Crystal & Symmetry & Theory & Remark & Formation energy from the elements [eV per atom] \\
\hline
Cd$_2$InPN$_4$ & Pmn2$_1$ & WC & doubtful: it includes the strain energy of another functional's geometry & -0.12 \\